crystal  system  theory  remark  result
amorphous InGaZnO4 of low density (4.75 g/cm³)  Zn atom (bonded to 4 O; to 5 O without the defect; 2.59 Å from the defect) at an O vacancy holding one H (charge -1; as H on metal; the missing O was bonded to 2 In, 1 Ga and 1 Zn; nearest metals Ga at 1.7 Å, Zn at 2.6 Å, In at 2.6 Å, In at 3.0 Å and Zn at 3.4 Å)  LAK on r²SCAN geometries  such values missed their lab check; a learned potential made the glass; it may ionize in a larger cell; metals trap two of the electrons, and in HSE06 such forms are almost never as stable as charge +1; includes a lasting rearrangement of the glass; the sign means little, as η is near 1  ⁶⁷Zn quadrupolar coupling constant C_Q -40.8 MHz
amorphous In-Ga-Zn oxide (In:Ga:Zn = 2:1:2)  Zn atom (neighbours O at 1.97, 1.97, 1.98 and 2.16 Å; nearest metal Ga at 2.69 Å; 2.2 Å from the defect) at an O vacancy (charge +2; the missing O was bonded to 1 Ga and 3 Zn; nearest metals Ga at 1.8 Å, Zn at 2.0 Å, Zn at 2.2 Å, Zn at 2.7 Å and In at 3.6 Å)  r²SCAN  such values missed their lab check; a learned potential made the glass  ⁶⁷Zn quadrupolar coupling constant C_Q 25.8 MHz; electric field gradient asymmetry parameter 0.40
a-In–Ga–Zn–O with cation ratio In:Ga:Zn = 2:2:1  Zn atom (bonded to 4 O; 2.97 Å from the defect) at interstitial H (charge -1; as H on metal; nearest metals In at 1.9 Å, In at 1.9 Å, Zn at 3.0 Å, Ga at 3.3 Å and In at 3.4 Å)  LAK on r²SCAN geometries  such values missed their lab check; a learned potential made the glass; usually not the lowest form at this charge  ⁶⁷Zn quadrupolar coupling constant C_Q -26.8 MHz
a-In–Ga–Zn–O with cation ratio In:Ga:Zn = 5:1:6  Zn atom (bonded to 4 O; 3.21 Å from the defect) at an O vacancy holding two H (charge +2; as one H on metal and a hydroxyl; the missing O was bonded to 2 In and 1 Ga; nearest metals Ga at 1.7 Å, In at 2.1 Å, Zn at 3.2 Å, In at 3.3 Å and Zn at 3.4 Å)  LAK on r²SCAN geometries  such values missed their lab check; a learned potential made the glass  ⁶⁷Zn quadrupolar coupling constant C_Q -20.2 MHz
a-In–Ga–Zn–O with cation ratio In:Ga:Zn = 1:1:4  Zn atom (bonded to 4 O; 3.31 Å from the defect) at interstitial H (charge +1; as a hydroxyl; nearest metals Zn at 2.5 Å, Zn at 2.5 Å, Zn at 2.6 Å, Zn at 2.7 Å and Ga at 3.2 Å)  HSE06 on r²SCAN geometries  such values missed their lab check; a learned potential made the glass  ⁶⁷Zn quadrupolar coupling constant C_Q 24.0 MHz
amorphous In-Zn-O with In:Zn = 1:1  Zn atom (bonded to 4 O; 3.06 Å from the defect) at an O vacancy holding two H (charge +2; as one H on metal and a hydroxyl; the missing O was bonded to 4 In; nearest metals In at 1.9 Å, In at 2.2 Å, In at 2.3 Å, In at 2.3 Å and Zn at 3.5 Å)  LAK on r²SCAN geometries  such values missed their lab check; a learned potential made the glass  ⁶⁷Zn quadrupolar coupling constant C_Q -24.4 MHz
amorphous In-Zn-O with In:Zn = 1:2  Zn atom (bonded to 4 O; 3.46 Å from the defect) at an O vacancy holding one H (charge +1; as H on metal; the missing O was bonded to 2 In and 2 Zn; nearest metals Zn at 1.9 Å, In at 2.1 Å, In at 2.3 Å, Zn at 2.9 Å and Zn at 3.5 Å)  r²SCAN  such values missed their lab check; a learned potential made the glass  ⁶⁷Zn quadrupolar coupling constant C_Q 28.3 MHz; electric field gradient asymmetry parameter 0.57
a-In–Ga–Zn–O with cation ratio In:Ga:Zn = 1:3:6  Zn atom (bonded to 4 O; 3.96 Å from the defect) at interstitial H (charge +1; as a hydroxyl; nearest metals Zn at 2.5 Å, In at 2.5 Å, Zn at 2.8 Å, In at 2.8 Å and Zn at 2.8 Å)  LAK on r²SCAN geometries  such values missed their lab check; a learned potential made the glass  ⁶⁷Zn quadrupolar coupling constant C_Q 23.6 MHz
amorphous In-Zn oxide (In:Zn = 1:5)  Zn atom (bonded to 4 O at 1.96 to 2.10 Å), defect-free, quenched sample 1  LAK on r²SCAN geometries  such values missed their lab check; a learned potential made the glass  ⁶⁷Zn quadrupolar coupling constant C_Q 20.9 MHz
amorphous In-Ga-Zn oxide (In:Ga:Zn = 2:1:1)  Zn atom (bonded to 4 O at 1.91 to 2.02 Å), defect-free, quenched sample 2  r²SCAN  such values missed their lab check; a learned potential made the glass  ⁶⁷Zn quadrupolar coupling constant C_Q -19.0 MHz; electric field gradient asymmetry parameter 0.69
a-In–Ga–Zn–O with cation ratio In:Ga:Zn = 5:1:3  Zn atom (bonded to 4 O at 1.97 to 2.02 Å), defect-free, quenched sample 3  r²SCAN with semicore states  such values missed their lab check; a learned potential made the glass; the sign means little, as η is near 1  ⁶⁷Zn quadrupolar coupling constant C_Q -12.4 MHz
amorphous In-Zn oxide (In:Zn = 2:1)  Zn atom (bonded to 4 O; 3.45 Å from the defect) at an O vacancy (charge +2; the missing O was bonded to 3 In; nearest metals In at 2.2 Å, In at 2.4 Å, In at 2.6 Å, In at 3.2 Å and Zn at 3.3 Å)  LAK on r²SCAN geometries  such values missed their lab check; a learned potential made the glass  ⁶⁷Zn quadrupolar coupling constant C_Q 27.5 MHz